{"formula": "bare Ru(0001) surface", "case": "RuO4 adsorbed on a full inhibitor layer of diethyl sulfide (bound by Et2S → C2H5S* + C2H5*; 2.5 per nm²), less one molecule per cell,, simulation cell cross-section 1.57 nm²", "xc": "r2SCAN+rVV10", "remark": "a structure isn't fully relaxed", "shortest distance from the molecule's O to the surface's Ru [Å]": 1.94, "height of the precursor's Ru above the undisturbed layer's top heavy atom [Å]": -1.5, "net Bader charge of the adsorbed molecule [e]": -1.53}